a-In-Zn-O (cation ratio In:Zn = 1:3), Zn atom (bonded to 4 O at 1.95 to 2.00 Å), defect-free, melt-quenched sample 2 | HSE06 on r2SCAN geometries (remark: such values missed their lab check; a learned potential made the glass) | C_Q (e²qQ/h) of ⁶⁷Zn -13.1 MHz
melt-quenched amorphous InGaZnO4 (quench rate 3 K/ps), Zn atom (bonded to 4 O at 1.96 to 2.05 Å), defect-free, melt-quenched sample 4 | r2SCAN with semicore states (remark: such values missed their lab check; a learned potential made the glass) | C_Q (e²qQ/h) of ⁶⁷Zn -22.2 MHz
amorphous oxide with a metal composition of In:Ga:Zn = 2:1:1, Zn atom (bonded to 4 O; 3.65 Å from the defect) at an O vacancy holding one H (charge -1; as H on metal; the missing O was bonded to 3 In and 1 Zn; nearest metals Zn at 1.9 Å, In at 2.2 Å, In at 2.2 Å, In at 2.8 Å and Zn at 3.5 Å) | LAK on r2SCAN geometries (remark: such values missed their lab check; a learned potential made the glass; it may ionize in a larger cell; metals trap two of the electrons, and in HSE06 such forms are almost never as stable as charge +1) | C_Q (e²qQ/h) of ⁶⁷Zn 24.7 MHz
amorphous Ga-Zn oxide (Ga:Zn = 1:1), Zn atom (bonded to 4 O; 2.11 Å from the defect) at an O vacancy holding one H (charge -1; as H on metal; the missing O was bonded to 2 Ga and 2 Zn; nearest metals Ga at 1.3 Å, Zn at 1.8 Å, Zn at 2.1 Å, Zn at 3.2 Å and Zn at 3.4 Å) | HSE06 on r2SCAN geometries (remark: such values missed their lab check; a learned potential made the glass; metals trap two of the electrons, and in HSE06 such forms are almost never as stable as charge +1) | C_Q (e²qQ/h) of ⁶⁷Zn -17.0 MHz
amorphous In-Ga-Zn oxide (In:Ga:Zn = 1:3:6), Zn atom (bonded to 4 O; 2.46 Å from the defect) at interstitial H (charge +1; as a hydroxyl; nearest metals Zn at 2.4 Å, Zn at 2.5 Å, Zn at 2.7 Å, Ga at 2.9 Å and In at 2.9 Å) | LAK on r2SCAN geometries (remark: such values missed their lab check; a learned potential made the glass) | C_Q (e²qQ/h) of ⁶⁷Zn 14.1 MHz
amorphous oxide with a metal composition of In:Ga:Zn = 3:1:2, Zn atom (bonded to 4 O at 1.94 to 2.12 Å), defect-free, melt-quenched sample 4 | LAK on r2SCAN geometries (remark: such values missed their lab check; a learned potential made the glass) | C_Q (e²qQ/h) of ⁶⁷Zn 18.4 MHz
amorphous oxide with a metal composition of In:Ga:Zn = 5:1:3, Zn atom (bonded to 4 O; 2.89 Å from the defect) at interstitial H (charge -1; as a hydroxyl; nearest metals Zn at 2.4 Å, In at 2.6 Å, Zn at 2.6 Å, In at 2.7 Å and Zn at 2.9 Å) | LAK on r2SCAN geometries (remark: such values missed their lab check; a learned potential made the glass; it may ionize in a larger cell; metals trap two of the electrons, and in HSE06 such forms are almost never as stable as charge +1; includes a lasting rearrangement of the glass) | C_Q (e²qQ/h) of ⁶⁷Zn -17.0 MHz
a-In-Zn-O (cation ratio In:Zn = 1:1), Zn atom (bonded to 4 O; 3.50 Å from the defect) at an O vacancy (charge 0; the missing O was bonded to 4 In; nearest metals In at 1.9 Å, In at 2.1 Å, In at 2.2 Å, In at 2.4 Å and Zn at 3.5 Å) | LAK on r2SCAN geometries (remark: such values missed their lab check; a learned potential made the glass; it may ionize in a larger cell) | C_Q (e²qQ/h) of ⁶⁷Zn 25.6 MHz
a-In-Zn-O (cation ratio In:Zn = 1:5), Zn atom (bonded to 5 O; 3.31 Å from the defect) at interstitial H (charge -1; as H on metal; nearest metals Zn at 1.6 Å, Zn at 1.7 Å, Zn at 2.4 Å, Zn at 2.6 Å and Zn at 3.1 Å) | HSE06 on r2SCAN geometries (remark: such values missed their lab check; a learned potential made the glass; usually not the lowest form at this charge) | C_Q (e²qQ/h) of ⁶⁷Zn 22.4 MHz
amorphous In-Ga-Zn oxide (In:Ga:Zn = 1:1:4), Zn atom (bonded to 5 O; 3.77 Å from the defect) at interstitial H (charge -1; as a hydroxyl; nearest metals Zn at 2.5 Å, Zn at 2.5 Å, Zn at 2.5 Å, Zn at 2.6 Å and Zn at 3.1 Å) | LAK on r2SCAN geometries (remark: such values missed their lab check; a learned potential made the glass; metals trap two of the electrons, and in HSE06 such forms are almost never as stable as charge +1) | C_Q (e²qQ/h) of ⁶⁷Zn 17.7 MHz
amorphous oxide with a metal composition of In:Ga:Zn = 5:1:6, Zn atom (bonded to 6 O; to 5 O without the defect; 3.54 Å from the defect) at an O vacancy (charge 0; the missing O was bonded to 2 In, 1 Ga and 1 Zn; nearest metals Ga at 1.6 Å, In at 1.8 Å, Zn at 2.3 Å, In at 2.7 Å and In at 3.5 Å) | HSE06 on r2SCAN geometries (remark: such values missed their lab check; a learned potential made the glass) | C_Q (e²qQ/h) of ⁶⁷Zn -22.9 MHz
a-Ga-Zn-O (cation ratio Ga:Zn = 5:1), Zn atom (bonded to 4 O; to 5 O without the defect; 3.02 Å from the defect) at interstitial H (charge +1; as a hydroxyl; nearest metals Ga at 2.5 Å, Ga at 2.5 Å, Zn at 2.5 Å, Zn at 2.5 Å and Ga at 2.6 Å) | LAK on r2SCAN geometries (remark: such values missed their lab check; a learned potential made the glass; includes a lasting rearrangement of the glass) | C_Q (e²qQ/h) of ⁶⁷Zn 15.7 MHz
amorphous oxide with a metal composition of In:Ga:Zn = 1:3:2, Zn atom (bonded to 5 O at 1.94 to 2.25 Å), defect-free, melt-quenched sample 1 | LAK on r2SCAN geometries (remark: such values missed their lab check; a learned potential made the glass) | C_Q (e²qQ/h) of ⁶⁷Zn -21.0 MHz
amorphous oxide with a metal composition of In:Ga:Zn = 1:1:2, Zn atom (bonded to 4 O at 1.91 to 2.02 Å), defect-free, melt-quenched sample 1 | HSE06 on r2SCAN geometries (remark: such values missed their lab check; a learned potential made the glass; the sign means little, as η is near 1) | C_Q (e²qQ/h) of ⁶⁷Zn -23.6 MHz
amorphous oxide with a metal composition of In:Ga:Zn = 2:1:2, Zn atom (neighbours O at 1.97, 1.97, 1.98 and 2.16 Å; nearest metal Ga at 2.69 Å; 2.2 Å from the defect) at an O vacancy (charge +2; the missing O was bonded to 1 Ga and 3 Zn; nearest metals Ga at 1.8 Å, Zn at 2.0 Å, Zn at 2.2 Å, Zn at 2.7 Å and In at 3.6 Å) | LAK on r2SCAN geometries (remark: such values missed their lab check; a learned potential made the glass) | C_Q (e²qQ/h) of ⁶⁷Zn 26.6 MHz | asymmetry η_Q of the quadrupole coupling tensor 0.39
amorphous oxide with a metal composition of In:Ga:Zn = 4:2:3, Zn atom (bonded to 4 O; 3.29 Å from the defect) at an O vacancy holding two H (charge +2; as one H on metal and a hydroxyl; the missing O was bonded to 3 In and 1 Zn; nearest metals In at 2.0 Å, Zn at 2.1 Å, In at 2.3 Å, In at 2.7 Å and Ga at 3.1 Å) | LAK on r2SCAN geometries (remark: such values missed their lab check; a learned potential made the glass) | C_Q (e²qQ/h) of ⁶⁷Zn 12.1 MHz
a-Ga-Zn-O (cation ratio Ga:Zn = 1:5), Zn atom (bonded to 3 O and 1 H; to 4 O without the defect; 1.79 Å from the defect) at an O vacancy holding one H (charge +1; as H on metal; the missing O was bonded to 1 Ga and 2 Zn; nearest metals Ga at 1.9 Å, Zn at 2.0 Å, Zn at 2.6 Å, Zn at 2.8 Å and Zn at 2.9 Å) | HSE06 on r2SCAN geometries (remark: such values missed their lab check; a learned potential made the glass; includes a lasting rearrangement of the glass) | C_Q (e²qQ/h) of ⁶⁷Zn 22.4 MHz
amorphous oxide with a metal composition of In:Ga:Zn = 1:2:1, Zn atom (bonded to 4 O; 2.35 Å from the defect) at interstitial H (charge -1; as a hydroxyl; nearest metals Zn at 2.3 Å, Zn at 2.4 Å, Ga at 2.5 Å, In at 2.7 Å and In at 3.0 Å) | r²SCAN (remark: such values missed their lab check; a learned potential made the glass; metals trap two of the electrons, and in HSE06 such forms are almost never as stable as charge +1) | C_Q (e²qQ/h) of ⁶⁷Zn 22.4 MHz | asymmetry η_Q of the quadrupole coupling tensor 0.87